Calculated properties

DFT-PBEsol gives CuCr2S4 (space group Fd-3m) (started as Fd-3m) (remark: doubtful: differences from other cells or methods may come from unequal k-meshes, smearings or other settings) an electron spin polarization in an energy window around EF of 80.12 %.

DFT (LDA) gives Mo3CrN4 (space group R-3m, No. 166) an electron spin polarization in an energy window around EF of 23.55 %.

DFT-r2SCAN predicts that Cs2RhCl5 (space group P4/mmm) (remark: doubtful) has an electron spin polarization in an energy window around EF of -43.45 %.

DFT-r2SCAN gives AgTlVF6 (space group F-43m, No. 216) (-1.5% equibiaxial strain in (111)) an electron spin polarization in an energy window around EF of 100 %, a largest on-site spin moment of 1.021 Bohr magnetons and an avg. in-plane stress (+ = tension) of -0.325 GPa.